DFT results

Calculations on CuInSiS4 [I-4, No. 82] ((001) in-plane biaxial strain of -1%) with r2SCAN+D4 yield a lowest optical phonon frequency at Γ (imaginary shown as negative) of 85.80 cm-1, a mean high-frequency relative permittivity of 6.242 and a n_∞ (orientational average) of 2.498.
Calculations on CH4 [I-43m, No. 217] (pressurized to 1 GPa) with HSE06+D3 (remark: doubtful: the pseudopotential, basis or grid may have caused an error) yield a lowest optical phonon frequency at Γ (imaginary shown as negative) of 200.1 cm-1.
Calculations on RbCa2Cl5 [Immm] with DFT (LDA) yield a lowest optical phonon frequency at Γ (imaginary shown as negative) of 54.22 cm-1.
With hybrid DFT (HSE06), we obtain for Nb4AsP3 [C2] a lowest optical phonon frequency at Γ (imaginary shown as negative) of 153.2 cm-1.
Calculations on TaNb5 [Cmmm, No. 65] (with the lattice vectors of TaMo5) with DFT (r2SCAN) yield a lowest optical phonon frequency at Γ (imaginary shown as negative) of 142.9 cm-1.
Calculations on anti-CdI2-type Ti2O (-2% [1-100] uniaxial strain) with DFT (PBEsol) yield a lowest optical phonon frequency at Γ (imaginary shown as negative) of 162.4 cm-1.
Calculations on Zr4CN3 [R-3m, No. 166] (pressurized to 9 GPa) with DFT (r2SCAN) yield a lowest optical phonon frequency at Γ (imaginary shown as negative) of 130.9 cm-1.
Calculations on KNaCa2Br6 [R3, No. 146] with DFT (r2SCAN) yield a lowest optical phonon frequency at Γ (imaginary shown as negative) of 45.43 cm-1.
Calculations on LiZnSH [R-3m] with DFT (PBEsol) yield a lowest optical phonon frequency at Γ (imaginary shown as negative) of 61.64 cm-1, a mean high-frequency relative permittivity of 5.176, a n_∞ (orientational average) of 2.275 and a birefringence (n_e − n_o) of -0.139.
With DFT (PBEsol), we obtain for Ba2Zn4Bi3P [C222, No. 21] ((001) in-plane biaxial strain of +1.5%) a lowest optical phonon frequency at Γ (imaginary shown as negative) of 36.29 cm-1.
With MACE-MPA-0 (machine-learned potential), we obtain for TaZrCGe [P-6m2, No. 187] a lowest optical phonon frequency at Γ (imaginary shown as negative) of 61.43 cm-1.
Calculations on NiAlGe [F-43m] (+2.4% uniaxial strain along [110], other dimensions held) with DFT (PBEsol) yield a lowest optical phonon frequency at Γ (imaginary shown as negative) of 196.2 cm-1.
Calculations on Na2LiGaF6 [Fm-3m, No. 225] with DFT (PBEsol) yield a lowest optical phonon frequency at Γ (imaginary shown as negative) of -118.6 cm-1, a mean high-frequency relative permittivity of 2.076, a n_∞ (orientational average) of 1.441 and a birefringence (n_e − n_o) of 0.000.
Calculations on Zr2CuAs4 [P-4m2, No. 115] ((001) in-plane biaxial strain of -0.75%) with DFT (r2SCAN) yield a lowest optical phonon frequency at Γ (imaginary shown as negative) of 79.57 cm-1.
With rVV10, we obtain for ZrTa3Si4Te4 [I4mm, No. 107] (+2.4% biaxial strain parallel to (001), zero out-of-plane strain) a lowest optical phonon frequency at Γ (imaginary shown as negative) of 64.03 cm-1.
Calculations on anti-NiAs-type NbN (+0.75% [1-100] uniaxial strain) with CHGNet 0.3.0 (machine-learned potential) yield a lowest optical phonon frequency at Γ (imaginary shown as negative) of 98.00 cm-1.